{"compound": "an isolated pair of neutral Sr and Sb atoms", "system": "lowest electronic state found", "method": "scalar-relativistic r2SCAN", "energy of the next electron configuration found above the lowest (2.2 Å apart) [eV]": 0.91, "energy of the next electron configuration found above the lowest (2.4 Å apart) [eV]": 0.24, "energy of the next electron configuration found above the lowest (2.6 Å apart) [eV]": 0.25, "energy of the next electron configuration found above the lowest (2.8 Å apart) [eV]": 0.50}
{"compound": "neutral K atom interacting with a neutral As atom in vacuum", "system": "energetically most favorable electronic state identified", "method": "scalar-relativistic r2SCAN", "energy of the next electron configuration found above the lowest (0.7 Å apart) [eV]": 0.94, "energy of the next electron configuration found above the lowest (0.8 Å apart) [eV]": 0.10, "energy of the next electron configuration found above the lowest (2 Å apart) [eV]": 0.42, "energy of the next electron configuration found above the lowest (2.2 Å apart) [eV]": 0.45, "energy of the next electron configuration found above the lowest (2.4 Å apart) [eV]": 0.40, "energy of the next electron configuration found above the lowest (2.6 Å apart) [eV]": 0.06}
{"compound": "neutral Zr atom interacting with a neutral Pt atom in vacuum", "system": "energetically most favorable electronic state identified", "method": "scalar-relativistic r2SCAN", "energy of the next electron configuration found above the lowest (1.4 Å apart) [eV]": 0.02, "energy of the next electron configuration found above the lowest (1.5 Å apart) [eV]": 0.20, "energy of the next electron configuration found above the lowest (1.6 Å apart) [eV]": 0.20, "energy of the next electron configuration found above the lowest (1.8 Å apart) [eV]": 0.19, "energy of the next electron configuration found above the lowest (2 Å apart) [eV]": 0.19}
{"compound": "an isolated pair of neutral Al and Kr atoms", "system": "lowest electronic state found", "method": "scalar-relativistic r2SCAN", "energy of the next electron configuration found above the lowest (0.6 Å apart) [eV]": 0.29, "energy of the next electron configuration found above the lowest (0.7 Å apart) [eV]": 0.44, "energy of the next electron configuration found above the lowest (0.8 Å apart) [eV]": 0.20, "energy of the next electron configuration found above the lowest (0.9 Å apart) [eV]": 0.33, "energy of the next electron configuration found above the lowest (1 Å apart) [eV]": 0.87, "energy of the next electron configuration found above the lowest (2.8 Å apart) [eV]": 0.85}
{"compound": "neutral Be atom interacting with a neutral Sb atom in vacuum", "system": "energetically most favorable electronic state identified", "method": "scalar-relativistic r2SCAN", "energy of the next electron configuration found above the lowest (1.5 Å apart) [eV]": 0.29, "energy of the next electron configuration found above the lowest (1.6 Å apart) [eV]": 0.68, "energy of the next electron configuration found above the lowest (1.8 Å apart) [eV]": 0.81, "energy of the next electron configuration found above the lowest (2 Å apart) [eV]": 0.26, "energy of the next electron configuration found above the lowest (2.2 Å apart) [eV]": 0.17}
{"compound": "an isolated pair of neutral Rb atoms", "system": "lowest electronic state found", "method": "scalar-relativistic r2SCAN", "energy of the next electron configuration found above the lowest (1.2 Å apart) [eV]": 0.17, "energy of the next electron configuration found above the lowest (1.3 Å apart) [eV]": 0.08, "energy of the next electron configuration found above the lowest (1.4 Å apart) [eV]": 0.53, "energy of the next electron configuration found above the lowest (1.5 Å apart) [eV]": 0.86, "energy of the next electron configuration found above the lowest (2.4 Å apart) [eV]": 0.91, "energy of the next electron configuration found above the lowest (2.6 Å apart) [eV]": 0.79}
{"compound": "neutral V atom interacting with a neutral Ga atom in vacuum", "system": "energetically most favorable electronic state identified", "method": "scalar-relativistic r2SCAN", "energy of the next electron configuration found above the lowest (0.25 Å apart) [eV]": 0.62, "energy of the next electron configuration found above the lowest (0.3 Å apart) [eV]": 0.28, "energy of the next electron configuration found above the lowest (0.35 Å apart) [eV]": 0.62, "energy of the next electron configuration found above the lowest (0.4 Å apart) [eV]": 0.24, "energy of the next electron configuration found above the lowest (0.6 Å apart) [eV]": 0.27, "energy of the next electron configuration found above the lowest (0.7 Å apart) [eV]": 0.90}
{"compound": "neutral Fe atom interacting with a neutral Kr atom in vacuum", "system": "energetically most favorable electronic state identified", "method": "scalar-relativistic r2SCAN", "energy of the next electron configuration found above the lowest (0.35 Å apart) [eV]": 0.45, "energy of the next electron configuration found above the lowest (0.4 Å apart) [eV]": 0.29, "energy of the next electron configuration found above the lowest (0.45 Å apart) [eV]": 0.61, "energy of the next electron configuration found above the lowest (0.5 Å apart) [eV]": 0.23, "energy of the next electron configuration found above the lowest (1 Å apart) [eV]": 0.26, "energy of the next electron configuration found above the lowest (1.1 Å apart) [eV]": 0.63}
{"compound": "neutral Ar atom interacting with a neutral Rb atom in vacuum", "system": "energetically most favorable electronic state identified", "method": "scalar-relativistic r2SCAN", "energy of the next electron configuration found above the lowest (0.45 Å apart) [eV]": 0.54, "energy of the next electron configuration found above the lowest (0.6 Å apart) [eV]": 0.61, "energy of the next electron configuration found above the lowest (0.9 Å apart) [eV]": 0.45, "energy of the next electron configuration found above the lowest (1 Å apart) [eV]": 0.91, "energy of the next electron configuration found above the lowest (1.1 Å apart) [eV]": 0.41, "energy of the next electron configuration found above the lowest (1.2 Å apart) [eV]": 0.31}
{"compound": "neutral P atom interacting with a neutral Cr atom in vacuum", "system": "energetically most favorable electronic state identified", "method": "scalar-relativistic r2SCAN", "energy of the next electron configuration found above the lowest (0.2 Å apart) [eV]": 0.70, "energy of the next electron configuration found above the lowest (0.5 Å apart) [eV]": 0.17, "energy of the next electron configuration found above the lowest (0.6 Å apart) [eV]": 0.85, "energy of the next electron configuration found above the lowest (0.7 Å apart) [eV]": 0.06, "energy of the next electron configuration found above the lowest (0.8 Å apart) [eV]": 0.08, "energy of the next electron configuration found above the lowest (0.9 Å apart) [eV]": 0.01}
{"compound": "neutral H atom interacting with a neutral Ni atom in vacuum", "system": "energetically most favorable electronic state identified", "method": "scalar-relativistic r2SCAN", "energy of the next electron configuration found above the lowest (0.9 Å apart) [eV]": 0.66, "energy of the next electron configuration found above the lowest (1 Å apart) [eV]": 0.61, "energy of the next electron configuration found above the lowest (1.1 Å apart) [eV]": 0.56, "energy of the next electron configuration found above the lowest (1.2 Å apart) [eV]": 0.51}
{"compound": "neutral Fe atom interacting with a neutral Tc atom in vacuum", "system": "energetically most favorable electronic state identified", "method": "scalar-relativistic r2SCAN", "energy of the next electron configuration found above the lowest (0.45 Å apart) [eV]": 0.33, "energy of the next electron configuration found above the lowest (0.5 Å apart) [eV]": 0.25, "energy of the next electron configuration found above the lowest (0.6 Å apart) [eV]": 0.14, "energy of the next electron configuration found above the lowest (0.7 Å apart) [eV]": 0.02, "energy of the next electron configuration found above the lowest (0.8 Å apart) [eV]": 0.18, "energy of the next electron configuration found above the lowest (0.9 Å apart) [eV]": 0.15}
{"compound": "neutral Al atom interacting with a neutral Ge atom in vacuum", "system": "energetically most favorable electronic state identified", "method": "scalar-relativistic r2SCAN", "energy of the next electron configuration found above the lowest (0.2 Å apart) [eV]": 0.65, "energy of the next electron configuration found above the lowest (0.35 Å apart) [eV]": 0.92, "energy of the next electron configuration found above the lowest (0.9 Å apart) [eV]": 0.87, "energy of the next electron configuration found above the lowest (1 Å apart) [eV]": 0.53, "energy of the next electron configuration found above the lowest (1.1 Å apart) [eV]": 0.23, "energy of the next electron configuration found above the lowest (1.2 Å apart) [eV]": 0.09}
{"compound": "an isolated pair of neutral O and Cd atoms", "system": "lowest electronic state found", "method": "scalar-relativistic r2SCAN", "energy of the next electron configuration found above the lowest (1.8 Å apart) [eV]": 0.27, "energy of the next electron configuration found above the lowest (2 Å apart) [eV]": 0.41}
{"compound": "neutral K atom interacting with a neutral Ta atom in vacuum", "system": "energetically most favorable electronic state identified", "method": "scalar-relativistic r2SCAN", "energy of the next electron configuration found above the lowest (0.3 Å apart) [eV]": 0.62, "energy of the next electron configuration found above the lowest (0.35 Å apart) [eV]": 0.41, "energy of the next electron configuration found above the lowest (0.5 Å apart) [eV]": 0.98, "energy of the next electron configuration found above the lowest (0.6 Å apart) [eV]": 0.47, "energy of the next electron configuration found above the lowest (0.7 Å apart) [eV]": 0.27, "energy of the next electron configuration found above the lowest (0.8 Å apart) [eV]": 0.92}
{"compound": "neutral As atom interacting with a neutral Rb atom in vacuum", "system": "energetically most favorable electronic state identified", "method": "scalar-relativistic r2SCAN", "energy of the next electron configuration found above the lowest (0.4 Å apart) [eV]": 0.61, "energy of the next electron configuration found above the lowest (0.7 Å apart) [eV]": 0.24, "energy of the next electron configuration found above the lowest (0.8 Å apart) [eV]": 0.97, "energy of the next electron configuration found above the lowest (2.2 Å apart) [eV]": 0.11, "energy of the next electron configuration found above the lowest (2.4 Å apart) [eV]": 0.62, "energy of the next electron configuration found above the lowest (2.6 Å apart) [eV]": 0.31}
{"compound": "neutral Ga atom interacting with a neutral Ba atom in vacuum", "system": "energetically most favorable electronic state identified", "method": "scalar-relativistic r2SCAN", "energy of the next electron configuration found above the lowest (2 Å apart) [eV]": 0.43, "energy of the next electron configuration found above the lowest (2.2 Å apart) [eV]": 0.07, "energy of the next electron configuration found above the lowest (2.4 Å apart) [eV]": 0.37, "energy of the next electron configuration found above the lowest (2.6 Å apart) [eV]": 0.73}
{"compound": "an isolated pair of neutral La and Ir atoms", "system": "lowest electronic state found", "method": "scalar-relativistic r2SCAN", "energy of the next electron configuration found above the lowest (1.3 Å apart) [eV]": 0.94, "energy of the next electron configuration found above the lowest (1.4 Å apart) [eV]": 0.88, "energy of the next electron configuration found above the lowest (1.5 Å apart) [eV]": 0.90, "energy of the next electron configuration found above the lowest (1.6 Å apart) [eV]": 0.93}
{"compound": "an isolated pair of neutral Tc and In atoms", "system": "lowest electronic state found", "method": "scalar-relativistic r2SCAN", "energy of the next electron configuration found above the lowest (0.9 Å apart) [eV]": 0.33, "energy of the next electron configuration found above the lowest (1 Å apart) [eV]": 0.21, "energy of the next electron configuration found above the lowest (1.1 Å apart) [eV]": 0.43, "energy of the next electron configuration found above the lowest (1.2 Å apart) [eV]": 0.79, "energy of the next electron configuration found above the lowest (1.4 Å apart) [eV]": 0.25, "energy of the next electron configuration found above the lowest (1.5 Å apart) [eV]": 0.53}
{"compound": "an isolated pair of neutral Si and Os atoms", "system": "lowest electronic state found", "method": "scalar-relativistic r2SCAN", "energy of the next electron configuration found above the lowest (0.9 Å apart) [eV]": 0.15, "energy of the next electron configuration found above the lowest (1 Å apart) [eV]": 0.80, "energy of the next electron configuration found above the lowest (1.2 Å apart) [eV]": 0.69, "energy of the next electron configuration found above the lowest (1.4 Å apart) [eV]": 0.91, "energy of the next electron configuration found above the lowest (1.5 Å apart) [eV]": 0.72, "energy of the next electron configuration found above the lowest (1.6 Å apart) [eV]": 0.31}
{"compound": "neutral Mg atom interacting with a neutral Ca atom in vacuum", "system": "energetically most favorable electronic state identified", "method": "scalar-relativistic r2SCAN", "energy of the next electron configuration found above the lowest (2.4 Å apart) [eV]": 0.38, "energy of the next electron configuration found above the lowest (2.6 Å apart) [eV]": 0.28, "energy of the next electron configuration found above the lowest (2.8 Å apart) [eV]": 0.01, "energy of the next electron configuration found above the lowest (3 Å apart) [eV]": 0.24, "energy of the next electron configuration found above the lowest (3.25 Å apart) [eV]": 0.49, "energy of the next electron configuration found above the lowest (3.5 Å apart) [eV]": 0.71}
{"compound": "neutral Mo atom interacting with a neutral Bi atom in vacuum", "system": "energetically most favorable electronic state identified", "method": "scalar-relativistic r2SCAN", "energy of the next electron configuration found above the lowest (1.5 Å apart) [eV]": 0.18, "energy of the next electron configuration found above the lowest (1.6 Å apart) [eV]": 0.08, "energy of the next electron configuration found above the lowest (1.8 Å apart) [eV]": 0.74}
{"compound": "an isolated pair of neutral Ge and Pd atoms", "system": "lowest electronic state found", "method": "scalar-relativistic r2SCAN", "energy of the next electron configuration found above the lowest (1.1 Å apart) [eV]": 0.10, "energy of the next electron configuration found above the lowest (1.2 Å apart) [eV]": 0.52, "energy of the next electron configuration found above the lowest (1.3 Å apart) [eV]": 0.16, "energy of the next electron configuration found above the lowest (1.4 Å apart) [eV]": 0.12, "energy of the next electron configuration found above the lowest (1.5 Å apart) [eV]": 0.31, "energy of the next electron configuration found above the lowest (1.6 Å apart) [eV]": 0.44}
{"compound": "neutral Ne atom interacting with a neutral Ni atom in vacuum", "system": "energetically most favorable electronic state identified", "method": "scalar-relativistic r2SCAN", "energy of the next electron configuration found above the lowest (1.4 Å apart) [eV]": 0.61, "energy of the next electron configuration found above the lowest (1.5 Å apart) [eV]": 0.22, "energy of the next electron configuration found above the lowest (1.6 Å apart) [eV]": 0.01, "energy of the next electron configuration found above the lowest (1.8 Å apart) [eV]": 0.23, "energy of the next electron configuration found above the lowest (2 Å apart) [eV]": 0.19, "energy of the next electron configuration found above the lowest (2.2 Å apart) [eV]": 0.12}